{"compound": "matlockite-type TbOCl", "method": "r²SCAN", "1D u_rms(Tb) at 298 K [Å]": 0.073, "1D u_rms(O) at 298 K [Å]": 0.079, "1D u_rms(Cl) at 298 K [Å]": 0.108}